crystal  space group  system  theory  remark  total spin moment per cell [Bohr magnetons]  maximum local spin moment [Bohr magnetons]
SrIn2SnO6  R3  Rb substituting for Sr, 1 in 4  mBEEF  -  0.999  0.149
CsRbAg2ZrTe4  P2  neutral Ag-on-Zr antisite, 36-atom cell  PBEsol+SOC  doubtful: the moment doesn't fit the electron count, so bands are partly filled on this k-mesh  0.536  0.045